Computed values

compound	case	theory	remark	result
ZnTe (F-43m) at a substitutional In doping level of 2.8×10²⁰ cm⁻³ (Zn-site dopant fraction x = 1.56%)	periodic array of neutral dopants, at the undoped r2SCAN+rVV10 lattice, no spin-orbit coupling	TASK on r²SCAN geometries	not checked against measurements	calculated mean energy of the majority-spin impurity band in the gap (above the valence band edge) 1.97 eV; calculated bottom of the majority-spin impurity band in the gap (above the valence band edge) 1.79 eV; calculated top of the majority-spin impurity band in the gap (above the valence band edge) 2.02 eV; filling of the majority-spin impurity band in the gap 100 %; share on In of the majority-spin impurity band in the gap 28 %; share on In's neighbors of the majority-spin impurity band in the gap 56 %
Zn$_{2}$SnO$_{4}$ (P$_{4122}$) doped with Mo on 3.12% of the Zn sites (7.7×10²⁰ cm⁻³)	periodic array of neutral dopants, site beside 6 O, at the undoped r2SCAN lattice, no spin-orbit coupling	LAK on r²SCAN geometries	not checked against measurements	calculated mean energy of the majority-spin impurity band in the gap (above the valence band edge) 1.61 eV; calculated bottom of the majority-spin impurity band in the gap (above the valence band edge) 1.43 eV; calculated top of the majority-spin impurity band in the gap (above the valence band edge) 1.75 eV; filling of the majority-spin impurity band in the gap 100 %; share on Mo of the majority-spin impurity band in the gap 78 %; share on Mo's neighbors of the majority-spin impurity band in the gap 13 %